* Co4Al2InGe [Pmmm]: r2SCAN+rVV10 (remark: doubtful: it includes the strain energy of another functional's geometry) excess enthalpy over a mechanical mixture of Pmmm Co4Al3Ge and Pmmm Co4In3Ge 39.56 meV atom⁻¹